DFT results

- Na2LiRhCl6 [R3], +0.8% uniaxial strain along [0001]: HSE06 hybrid DFT calculated electronic band gap 3.72 eV
- Ga3BAsSb2P [Pm]: r2SCAN+SOC calculated electronic band gap 0.00 eV
- Pt3Pd3Ge2Si [P-6]: HSE06 hybrid DFT calculated electronic band gap 0.00 eV
- InAl2N3 [Cc], constrained to the GaAl2N3 lattice: HSE06 hybrid DFT calculated electronic band gap 3.82 eV
- TiMo2Se6 [P3m1], -1.5% biaxial strain in (0001), no Poisson relaxation: HSE06+D3(BJ) calculated electronic band gap 0.00 eV
- Rb2CaCdAs2 [P-4m2]: r2SCANh calculated electronic band gap 1.42 eV
- Nb3Co2Cu [P-3m1]: AM05 calculated electronic band gap 0.00 eV
- Ta5MoPt2 [P-4m2]: r2SCAN meta-GGA calculated electronic band gap 0.00 eV
- Ca3ZnO [Pm-3m]: HSE06 hybrid DFT calculated electronic band gap 0.00 eV
- ordered Ca2Ta0.5Nb0.5N3 [C2]: revTPSS calculated electronic band gap 1.19 eV
- Ir5RhSi4 [C2/m], +2.4% biaxial strain in the (001) plane: r2SCAN+SOC calculated electronic band gap 0.00 eV
- ordered KI0.5Br1.5 [C2/m]: HSE06 hybrid DFT calculated electronic band gap 3.01 eV